DFT results

Within DFT-PBEsol, the band of the O-H stretch of weakly hydrogen-bonded OH bonded to Si (one mode per cell) at the reacting site before the step O-SiMe3* + ZnEt2 → O-ZnEt* + SiMe3Et (earlier: SiMe3(NMe2) binds at O-H and loses NMe2 as HNMe2) on SiO2(101) (α-cristobalite, 4.9 single silanols/nm²) (lateral cell size 1.6 nm²) is found to have an average interatomic distance in the bonds that stretch of 0.978 Å.